crystal  case  functional  remark  log₁₀ of the uptake-rate ratio of TiN(100) to SiO2 at 250 °C  log₁₀ of the uptake-rate ratio of TiN(100) to SiO2 at 400 °C  log₁₀ of the uptake-rate ratio of TiN(100) to SiO2 at 550 °C
adsorbate-free TiN(100) paired with non-crystalline SiO2 bearing 4.1 OH per square nanometre  initial uptake of MoOF4 after the inhibitor acetylacetone (enol) (100 Pa; a layer with a one-molecule gap in each cell wherever it stays), precursor at 10 Pa  transition-state theory on r²SCAN+rVV10 (no better than guessing on published processes)  this method missed its lab check on sticking probabilities; first steps on ideal surfaces, not a film's selectivity; one patch of a glass that a learned potential made; the slab has a lower form; this approach missed its lab check on selectivity; uptake on TiN(100) may be too high  0.0  0.5  1.1